Calculated properties

With DFT-r2SCAN, we obtain for Ag₅Ga₂Sn₂ [P1̄] a plasma energy ħω_p of 5.61 eV, a Fermi velocity v_F (rms) of 9.06 ×10⁵ m/s, an electrical resistivity times electron MFP of 14.9 ×10⁻¹⁶ Ω m², a smallest principal plasma frequency of 4.41 eV, a plasma frequency along the direction where it is highest of 6.89 eV and a product of bulk resistivity and mean free path (ρ_0λ) along the optimal axis of 10.2 ×10⁻¹⁶ Ω m².

With DFT-r2SCAN, we obtain for SrPtGa₂ [Cmcm] a plasma energy ħω_p of 4.37 eV, a Fermi velocity v_F (rms) of 6.14 ×10⁵ m/s, an electrical resistivity times electron MFP of 16.6 ×10⁻¹⁶ Ω m², a smallest principal plasma frequency of 3.69 eV, a plasma frequency along the direction where it is highest of 4.88 eV and a product of bulk resistivity and mean free path (ρ_0λ) along the optimal axis of 13.4 ×10⁻¹⁶ Ω m².

With DFT-r2SCAN, we obtain for ScZrPd₂ [P4/mmm] a plasma energy ħω_p of 5.98 eV, a Fermi velocity v_F (rms) of 5.35 ×10⁵ m/s, an electrical resistivity times electron MFP of 7.69 ×10⁻¹⁶ Ω m², a smallest principal plasma frequency of 5.78 eV, a plasma frequency along the direction where it is highest of 6.37 eV and a product of bulk resistivity and mean free path (ρ_0λ) along the optimal axis of 6.96 ×10⁻¹⁶ Ω m².

With DFT-r2SCAN, we obtain for V₃Cr₄Mn [P4/mmm] a plasma energy ħω_p of 4.20 eV, a Fermi velocity v_F (rms) of 3.59 ×10⁵ m/s, an electrical resistivity times electron MFP of 11.2 ×10⁻¹⁶ Ω m², a smallest principal plasma frequency of 2.86 eV, a plasma frequency along the direction where it is highest of 4.73 eV and a product of bulk resistivity and mean free path (ρ_0λ) along the optimal axis of 8.81 ×10⁻¹⁶ Ω m².

With DFT-r2SCAN, we obtain for CaNiNb₂N₄ [Cmcm] a plasma energy ħω_p of 1.90 eV, a Fermi velocity v_F (rms) of 2.22 ×10⁵ m/s, an electrical resistivity times electron MFP of 34.1 ×10⁻¹⁶ Ω m², a smallest principal plasma frequency of 1.24 eV, a plasma frequency along the direction where it is highest of 2.24 eV and a product of bulk resistivity and mean free path (ρ_0λ) along the optimal axis of 23.3 ×10⁻¹⁶ Ω m².

With DFT-r2SCAN, we obtain for Ni₅Pt₂ [C2/c] a plasma energy ħω_p of 4.68 eV, a Fermi velocity v_F (rms) of 3.18 ×10⁵ m/s, an electrical resistivity times electron MFP of 9.65 ×10⁻¹⁶ Ω m², a smallest principal plasma frequency of 4.56 eV, a plasma frequency along the direction where it is highest of 4.84 eV and a product of bulk resistivity and mean free path (ρ_0λ) along the optimal axis of 8.83 ×10⁻¹⁶ Ω m².

With DFT-r2SCAN, we obtain for Ca2AgSn3 [Cm] a plasma energy ħω_p of 3.63 eV, a Fermi velocity v_F (rms) of 5.94 ×10⁵ m/s, an electrical resistivity times electron MFP of 23.3 ×10⁻¹⁶ Ω m², a smallest principal plasma frequency of 2.55 eV, a plasma frequency along the direction where it is highest of 4.07 eV and a product of bulk resistivity and mean free path (ρ_0λ) along the optimal axis of 17.9 ×10⁻¹⁶ Ω m².

With DFT-r2SCAN, we obtain for LaYIr₂B₂N₂ [P4mm] a plasma energy ħω_p of 2.92 eV, a Fermi velocity v_F (rms) of 4.52 ×10⁵ m/s, an electrical resistivity times electron MFP of 30.1 ×10⁻¹⁶ Ω m², a smallest principal plasma frequency of 2.85 eV, a plasma frequency along the direction where it is highest of 2.95 eV and a product of bulk resistivity and mean free path (ρ_0λ) along the optimal axis of 27.7 ×10⁻¹⁶ Ω m².

With DFT-r2SCAN, we obtain for Hf₅Fe₄Co [P4/mmm] a plasma energy ħω_p of 3.03 eV, a Fermi velocity v_F (rms) of 3.74 ×10⁵ m/s, an electrical resistivity times electron MFP of 22.0 ×10⁻¹⁶ Ω m², a smallest principal plasma frequency of 2.43 eV, a plasma frequency along the direction where it is highest of 3.29 eV and a product of bulk resistivity and mean free path (ρ_0λ) along the optimal axis of 18.9 ×10⁻¹⁶ Ω m².

Calculations on EuY₂Te₄ [P2/m] with r²SCAN+rVV10 yield a plasma energy ħω_p of 0.51 eV, a Fermi velocity v_F (rms) of 1.75 ×10⁵ m/s, an electrical resistivity times electron MFP of 508 ×10⁻¹⁶ Ω m², a smallest principal plasma frequency of 0.21 eV, a plasma frequency along the direction where it is highest of 0.62 eV and a product of bulk resistivity and mean free path (ρ_0λ) along the optimal axis of 380 ×10⁻¹⁶ Ω m².

Calculations on Ti2NbNi2Zn2 [R-3m] with DFT-r2SCAN yield a plasma energy ħω_p of 3.49 eV, a Fermi velocity v_F (rms) of 3.28 ×10⁵ m/s, an electrical resistivity times electron MFP of 14.0 ×10⁻¹⁶ Ω m², a smallest principal plasma frequency of 3.43 eV, a plasma frequency along the direction where it is highest of 3.59 eV and a product of bulk resistivity and mean free path (ρ_0λ) along the optimal axis of 13.4 ×10⁻¹⁶ Ω m².

With DFT-r2SCAN, we obtain for Zr₂Ti₄Co₃N₃ [C2/c] a plasma energy ħω_p of 1.62 eV, a Fermi velocity v_F (rms) of 1.59 ×10⁵ m/s, an electrical resistivity times electron MFP of 32.6 ×10⁻¹⁶ Ω m², a smallest principal plasma frequency of 1.20 eV, a plasma frequency along the direction where it is highest of 1.90 eV and a product of bulk resistivity and mean free path (ρ_0λ) along the optimal axis of 24.2 ×10⁻¹⁶ Ω m².